DFT results

- N on O's site in amorphous InGaZnO4, at an O site originally bonded to Ga at 1.82 Å, In at 2.10 Å, In at 2.11 Å: r2SCAN (remark: a learned potential made the glass; not checked against measurements, and a related check on crystals missed; a single hole may be bound too weakly; one site in one model; in a larger cell the conduction band may take its electrons) effective correlation energy U 1.41 eV
- C vacancy near the SiO2/4H-SiC(0001) and (000-1) interfaces, SiO2 on C-face 4H-SiC(000-1), interface 2, 0.6 Å deep in the 4H-SiC, site with 4 Si neighbours: TASK (remark: one site in one model; the same calculation in HSE06 missed its lab check) effective correlation energy U (charge -1) 0.08 eV